First-principles data

PET-OMat-S (machine-learned potential) predicts that rhombohedral ordered In₀.₇₅Ga₀.₂₅Sb [#166] has a polycrystalline shear modulus in the Voigt-Reuss-Hill approximation of 9.57 GPa, a Young's modulus (Voigt–Reuss–Hill average) of 26.89 GPa, an elastic constant C11 of 61.72 GPa, an elastic constant C12 of 31.73 GPa, an elastic constant C13 of 48.07 GPa and an elastic constant C33 of 58.38 GPa.
MACE-MPA-0 (machine-learned potential) gives rhombohedral intermetallic Ca₂CuAl₃ [#166] a polycrystalline shear modulus in the Voigt-Reuss-Hill approximation of 40.72 GPa, a Young's modulus (Voigt–Reuss–Hill average) of 99.74 GPa, an elastic constant C11 of 116.0 GPa, an elastic constant C12 of 33.13 GPa, an elastic constant C13 of 31.09 GPa and an elastic constant C33 of 120.4 GPa.